Calculated properties

## TiZr5BSb2 (Amm2)
r2SCAN results
enthalpy of formation: -0.7 eV/atom

## NiCoW2 (C2/m)
HISS results
electronic DOS in a window of about ±0.2 eV centered on the Fermi energy: 0.601 states/eV per atom
mean carrier speed at the Fermi energy: 4.701 10⁵ m/s